DFT results

Formula, System, Theory, Remark, Shift in Zr 3d core-electron binding energy (CEBE) on going from ZrF4 gas (vacuum-level zero) to the solid (Fermi-level zero) [eV]
TiN(001)/a-ZrO2/TiN(001) MIM structure with 5.2 added oxygen atoms per nm², Zr atom (bonded to 7 O at 2.02 to 2.43 Å; 3.3 Å into the amorphous ZrO2 from the electrode's outer plane) in a stack, LAK ΔSCF on r2SCAN geometries, "atoms' shifts narrowly missed their lab check; one small model of the interface; a final state screened by an electron from the metal, up to 1 eV under the poorly screened one; the oxide's binding energies are probably too high", -8.88
amorphous ZrO2 MIM capacitor with Pt(111) electrodes, Zr atom (bonded to 6 O at 2.06 to 2.14 Å; 5.0 Å into the amorphous ZrO2 from the electrode's outer plane) in a stack, PBEsol ΔSCF on r2SCAN geometries, atoms' shifts narrowly missed their lab check; one small model of the interface; the oxide's binding energies are probably too high, -9.90
TiN(111)/o-Hf0.5Zr0.5O2/TiN(111) capacitor with 5.6 excess O atoms/nm², Zr atom (bonded to 6 O at 2.05 to 2.31 Å; 2.2 Å from the defect's centre; 2.8 Å into the orthorhombic Hf0.5Zr0.5O2 from the electrode's outer plane that the polarization points away from) at an O vacancy (1.3 Å outside the electrode's outer plane that the polarization points away from) in a stack, PBEsol ΔSCF on r2SCAN geometries, "atoms' shifts narrowly missed their lab check; one small model of the interface; the oxide has a head-to-head domain wall; a final state screened by an electron from the metal, up to 1 eV under the poorly screened one; the oxide's binding energies are probably too high", -9.23